* GdBi2O4Cl (space group P4/mmm, no. 123), (001) in-plane biaxial strain of -3%, no out-of-plane cell relaxation: PBEsol largest atomic spin magnetic moment 6.802 μB, elastic strain energy 26.41 meV per atom, mean in-plane stress σ∥ (positive = tensile) -9.080 GPa
* Ba6Ni5O15 (space group R32, no. 155): PBEsol largest atomic spin magnetic moment 1.482 μB